Computed values

U4Be2C3 in R-3m; r²SCAN; mass density: 14.16 g/cm^3; cohesive energy per atom: 6.01 eV per atom; electronic DOS g(E$_F$): 1.056 per eV per atom
Ti5RhSb3 in P63/mcm; r²SCAN; mass density: 7.29 g/cm^3; decomposition energy ΔE$_d$ (compound minus competing phases): 89 meV atom⁻¹; cohesive energy per atom: 4.64 eV per atom; electronic DOS g(E$_F$): 0.90 per eV per atom
FeRu$_3$ in P6$_3$/mmc; r²SCAN; mass density: 11.38 g/cm^3; decomposition energy ΔE$_d$ (compound minus competing phases): 102 meV atom⁻¹; cohesive energy per atom: 5.79 eV per atom; electronic DOS g(E$_F$): 0.71 per eV per atom
BaLaCuO2(BO3) in P4bm; r²SCAN; mass density: 6.12 g/cm^3; decomposition energy ΔE$_d$ (compound minus competing phases): -21 meV atom⁻¹; cohesive energy per atom: 6.09 eV per atom